crystal & case & theory & remark & result \\
\hline
amorphous InGaZnO4 & H atom (of a hydroxyl; nearest O at 0.982 and 1.81 Å; its O has Ga at 1.91 Å (which has 5 O), In at 2.27 Å (6 O), In at 2.57 Å (6 O)) at interstitial H (charge +1; as a hydroxyl; nearest metals Ga at 2.4 Å, In at 2.5 Å, In at 2.7 Å, In at 2.9 Å and In at 3.0 Å) & LAK on r²SCAN geometries & such values missed their lab check, which had only other elements; a learned potential made the glass & quadrupolar coupling C_Q(²H) 0.239 MHz; EFG asymmetry parameter η 0.08 \\
surface-hydroxylated (0001) α-Al$_2$O$_3$ (areal density of bridging OH = 15.3 nm⁻²) & C atom (in C2H6AlO; bonded to 2 H, C and Al) of the adsorbed product of the step O-AlEt2* + H2O → O-AlEt(OH)* + C2H6 (earlier: AlEt3 monomer binds at O-H and loses Et as C2H6), surface coverage 0.73 nm⁻² & r²SCAN on r²SCAN+rVV10 geometries & the product may have lower forms & net Bader charge of the carbon atom in the ground state -0.61 e; Bader charge on C in the core-hole state, including the charge of the hole -1.29 e; increase in the adsorbate's Bader electron population with the core hole (an overestimate of the charge transfer) 0.10 \\
chlorinated m-HfO$_2$(-111), Cl areal density 9.2 × 10¹⁴ cm⁻² & reaction Hf(THF)* + THF(g) → Hf(THF)2* at a top Hf atom (originally bonded to 4 O and 3 Cl), surface area of 1.31 nm² per cell & RPBE//r²SCAN+rVV10 & not checked against measurements; a state may be metastable; crowded by its periodic images; includes the strain of a crowded layer; may include a rearrangement of the surface & ligand-uptake reaction energy 0.02 eV \\
an adatom of Cr on free-standing monolayer 2H-MoTe2 & - & HSE06 & the same atoms are lower as another defect; such values missed their lab check & ε(+/0) − E$_v$ 0.89 eV; E$_c$ − ε(+/0) 0.68 eV; (+1/0) charge transition level relative to the vacuum level -4.33 eV \\
alpha-quartz SiO$_2$ & complex of a substitutional Sn impurity at the Si site and a substitutional Ge impurity at the Si site, charge 0, atom: O with 1 Ge at 1.74 Å and 1 Sn at 1.92 Å, 1.7 Å from the defect & r2SCAN & - & net Bader charge on O in the ground state -1.25 e; change in O Bader charge relative to the perfect crystal 0.38 e \\
cubic ZrO$_2$ (111) slab model (space group P-43m, 8 cation layers, no substrate) & symmetry-restricted, without adsorbates & r²SCAN+rVV10 & not checked against measurements; keeps its phase only while its symmetry is held & ⟨q$_{Bader}$⟩ of cations in cation layer 7 (numbered from the higher-E$_{vac}$ side) 2.70 e; ⟨q$_{Bader}$⟩ of cations in cation layer 8 (numbered from the higher-E$_{vac}$ side) 2.68 e \\
Ba-alloyed RP Sr$_3$Ti$_2$O$_7$ (2 Sr → Ba per 2 f.u.) & lowest arrangement found, stress-free, space group I4/mmm, the ideal Ruddlesden-Popper cell's axes a ≤ b, single domain at 0 K and fixed strain & PBEsol & the same calculation in r2SCAN+rVV10 missed its lab check; functionals disagree over twofold along one direction & lowest principal static dielectric constant 32.0; intermediate principal static dielectric constant 371; static dielectric constant κ along the highest-permittivity principal axis 398 \\
amorphous GaZnO_x (Ga/Zn = 1/1) & Ga atom (bonded to 4 O; 3.25 Å from the defect) at interstitial H (charge -1; as H on metal; nearest metals Zn at 1.7 Å, Zn at 1.9 Å, Ga at 2.4 Å, Ga at 3.2 Å and Zn at 3.3 Å) & r2SCAN & such values missed their lab check; a learned potential made the glass; usually not the lowest form at this charge & ⁷¹Ga QCC (C_Q) 22.0 MHz; EFG asymmetry parameter η 0.37 \\